Computed values

Formula & Space group & System & Functional & E_strained − E_unstrained [meV/atom] & Mean in-plane normal stress in the tension-positive convention [GPa] \\
\hline
monoclinic ordered Sn0.5Si0.5O2 & P2 & under biaxial strain of -0.8% in the (100) plane & PBE+D3(BJ) & 0.350 & -0.529 \\
B20 CoSi & P213 & under biaxial strain of +1.6% in the (111) plane & PET-OMat-S+D3(BJ) (machine-learned potential) & 7.474 & 6.912 \\